Computed values

## H at the Σ3 (111)[1-10] symmetric tilt grain boundary (coherent twin) in fcc Al, interstitial, 7.24 solute atoms per nm²
DFT (r2SCAN) results
remark: the solute's site lies off the boundary plane
d_min(H-Al): 1.80 angstrom
grain boundary expansion relative to the clean boundary, measured along the boundary normal: 0.02 angstrom